First-principles data

Formula; System; Theory; Remark; Defect-induced Ge 2p BE shift in the initial-state approximation (one atom, 1.4 Å from the defect center) [eV]; Defect-induced Ge 2p BE shift in the initial-state approximation (one atom, 1.6 Å from the defect center) [eV]; Defect-induced O 1s BE shift in the initial-state approximation (one atom, 2.2 Å from the defect center) [eV]; Defect-induced O 1s BE shift in the initial-state approximation (one atom, 2.6 Å from the defect center) [eV]; Defect-induced Ge 2p BE shift in the initial-state approximation (one atom, 3.3 Å from the defect center) [eV]; Defect-induced Ge 2p BE shift without final-state effects (mean of 2 atoms 3.4 Å from the defect center) [eV]
GeO2 layer on the (001) surface of germanium; "O vacancy (charge 0; 0.9 Å into the Ge from the interface; nearest its centre are Ge at 1.4 Å, Ge at 1.6 Å and O at 2.2 Å) in a stack"; PBEsol on HSE06 geometries; "atoms' shifts narrowly missed their lab check; one small model of the interface"; 0.09; 0.10; 0.15; 0.10; 0.09; 0.01